Simulation summary

1. Mn3PdP4 (space group P21/m): r2SCAN magnetic moment 0.00 μB per atom
2. CsAuHg (space group P21/c): r2SCAN magnetic moment 0.00 μB per atom